## Hf2C (P-3m1), on the lattice of Ta2C
PBEsol results
bulk modulus: 254 GPa

## hexagonal RbKNaAs (P6_3mc)
HSEsol results
onset of strong absorption (10 per μm): 1.975 eV
reflectance at 589 nm: 31.99 %
refractive index at 589 nm: 3.379
extinction coefficient at 589 nm: 0.836
refractive index at 193 nm: 0.732
extinction coefficient at 193 nm: 0.922

## trigonal Rh2Al2Sn (P-3m1)
HSE06 results
calculated band gap: 0.0 eV

## tetragonal RbNaLiNiO2 (I-4m2)
PET-OMat-S (machine-learned potential) results
remark: without LO-TO splitting
top optical phonon: 634 cm⁻¹